First-principles data

Within r²SCAN, tetragonal Os₂WHfSc₂ [P4/mmm] is found to have a net magnetization of 0.00 μ_B/atom.